Calculations on Au1 B1 S2 (space group I-42d) with HSE06 hybrid DFT (remark: doubtful: it includes the strain energy of another functional's geometry) yield an E_f of -0.12 eV atom⁻¹.
With r2SCAN meta-GGA, we obtain for Lu1 Ni4 Sn1 (space group F-43m) an E_f of -0.37 eV atom⁻¹.
With BEEF-vdW, we obtain for Cu3 Ru1 (space group Cmmm) an E_f of 0.16 eV atom⁻¹.
Calculations on CdHfO3 (cadmium hafnate) (space group Cmcm) with r²SCAN+D3(BJ) yield an E_f of -2.70 eV atom⁻¹.